Simulation summary

Ba2MoO4 (I4/mmm), (001) surface, 6.7 Å film; HSE06 (remark: doubtful: the cell, or its vacuum, may be too small for this result); work function φ 1.3 eV
AuNiSn4 (P4/mmm), (101)-oriented surface, 14.9 Å film; PBEsol; theoretical band gap Eg 0.0 eV
Ag4O5Te (I4/m), (001)-oriented surface, 5.9 Å film; PBEsol; E_surf 0.8 J/m^2
Ag3Se8SnY3 (R-3m), neutral yttrium vacancy (VY), 30-atom cell, from the pure elements; HSE06 (remark: doubtful: it includes the strain energy of another functional's geometry); E_form 7.9 eV